1. 4H-SiC, (Mg_Si + Mg_Si) complex, hexagonal and quasi-cubic Si sites, net spin 2 μB at charge 0 and 3 μB at charge -1, metastable configuration at charge 0: HISS (remark: may be a broken-symmetry spin state; the spin is unsure; such values missed their lab check) emission bandwidth at 0 K for electron capture by a center of charge 0 0.40 eV